Q: What does GGA-PBEsol give for CdSb2 in I4122?
A: The C33 is 64.02 GPa, the C44 is 24.02 GPa and the polycrystalline Poisson's ratio ν (Hill average) is 0.319.